Computed values

According to DFT-HSE06, AlCu2Ba [Pmmn, orthorhombic] has a D(E) averaged from about 0.2 eV below to about 0.2 eV above EF of 0.442 states/eV per atom.